Cu atom occupying an Ni site in amorphous Ni60Nb40, averaged over the different sites
functional: r²SCAN
remark: not checked against measurements; a learned potential made the glass; only 2 sites gave a value; sites were chosen for an easy hop of the host's atom
Eb(solute–V_Ni), neighbouring pair, positive for attraction: 0.04 eV
activation barrier for a jump into an adjacent vacant Ni site: 0.21 eV

Au atom occupying an Ni site in amorphous Ni50Zr50, averaged over the different sites
functional: RPBE on r2SCAN geometries
remark: not checked against measurements; a learned potential made the glass; only 1 site gave a value; sites were chosen for an easy hop of the host's atom
Eb(solute–V_Ni), neighbouring pair, positive for attraction: -0.14 eV
activation barrier for a jump into an adjacent vacant Ni site: 0.36 eV

Sb on Ni's site in amorphous Zr61Ni39, mean over sites
functional: PBEsol on r2SCAN geometries
remark: not checked against measurements; a learned potential made the glass; some hops differ from the host atom's; only 2 sites gave a value; sites were chosen for an easy hop of the host's atom
Eb(solute–V_Ni), neighbouring pair, positive for attraction: 0.06 eV

Ir atom occupying an Ni site in amorphous Ni50Ta50, averaged over the different sites
functional: r²SCAN
remark: not checked against measurements; a learned potential made the glass; only 2 sites gave a value; sites were chosen for an easy hop of the host's atom
Eb(solute–V_Ni), neighbouring pair, positive for attraction: 0.31 eV
activation barrier for a jump into an adjacent vacant Ni site: 1.80 eV